According to r2SCAN, one impact of a neutral 50 eV Ar atom on α-cristobalite SiO2(101) surface with 4.9 F atoms per nm² (incident along the normal, aimed at a point 0.1 Å from the highest Si atom, on a line that passes 0.72 Å from F 1.3 Å above the top and 0.10 Å from Si 0.1 Å below the top, slab at 0 K, at the moment of the greatest force on the projectile) (remark: not checked against measurements; one trajectory, not a mean) has a potential energy V (zero for the slab at rest with the projectile far away) of 14.28 eV.